Simulation summary

1. NaFe3Br9 (Cc): r2SCAN+U+rVV10 largest sphere-integrated spin magnetic moment 3.86 μB, mean spin splitting ⟨ΔE_s⟩ of the filled bands (topmost 1 eV) 0.012 eV, mean spin splitting ⟨ΔE_s⟩ of the empty bands (lowest 1 eV) 0.004 eV, altermagnetic stabilisation energy, min E_other − min E_AM 0.6 meV per magnetic atom
2. ZnFeF5 (P2_1/c): r2SCAN+U largest sphere-integrated spin magnetic moment 4.05 μB, altermagnetic stabilisation energy, min E_other − min E_AM -1.2 meV per magnetic atom
3. MnNi2Pt6 (C2/m): DFT-r2SCAN largest sphere-integrated spin magnetic moment 3.93 μB
4. V3AsN (Cmcm): DFT-r2SCAN largest sphere-integrated spin magnetic moment 0.93 μB
5. MnPt2Zn8 (Immm): DFT-r2SCAN largest sphere-integrated spin magnetic moment 3.64 μB
6. TlCrTe2 (P-3m1): r2SCAN+rVV10 largest sphere-integrated spin magnetic moment 3.25 μB
7. EuCo2Ga3 (Cmcm): DFT-r2SCAN largest sphere-integrated spin magnetic moment 6.83 μB
8. W4Cr9 (R-3m): DFT-r2SCAN largest sphere-integrated spin magnetic moment 1.99 μB
9. MnCuAu5 (P4/mmm): DFT-r2SCAN largest sphere-integrated spin magnetic moment 4.39 μB
10. copper(II) pyroarsenate (C2/c): DFT-r2SCAN largest sphere-integrated spin magnetic moment 0.70 μB, altermagnetic stabilisation energy, min E_other − min E_AM -16 meV per magnetic atom
11. FeRuSi2 (P4/mmm): DFT-r2SCAN largest sphere-integrated spin magnetic moment 0.55 μB
12. AgNiInF6 (P-31c): r2SCAN+U largest sphere-integrated spin magnetic moment 1.75 μB
13. Ce2WC2 (P4_2/mnm): DFT-r2SCAN largest sphere-integrated spin magnetic moment 0.46 μB, altermagnetic stabilisation energy, min E_other − min E_AM -21 meV per magnetic atom
14. Ra2VCl6 (P21/c): r2SCAN+U+rVV10 largest sphere-integrated spin magnetic moment 2.44 μB, mean spin splitting ⟨ΔE_s⟩ of the filled bands (topmost 1 eV) 0.001 eV, mean spin splitting ⟨ΔE_s⟩ of the empty bands (lowest 1 eV) 0.010 eV
15. VRh5Al4 (P4/mmm): DFT-r2SCAN largest sphere-integrated spin magnetic moment 1.32 μB
16. AgSbAsO6 (C2/c): DFT-r2SCAN largest sphere-integrated spin magnetic moment 0.47 μB, mean spin splitting ⟨ΔE_s⟩ of the filled bands (topmost 1 eV) 0.045 eV, mean spin splitting ⟨ΔE_s⟩ of the empty bands (lowest 1 eV) 0.077 eV, altermagnetic stabilisation energy, min E_other − min E_AM -5.2 meV per magnetic atom